Simulation summary

Crystal, Symmetry, Theory, Density of states within about 0.4 eV of the Fermi level [states/eV per atom]
Pt2AgTe3, P-3m1, r2SCAN+SOC, 0.314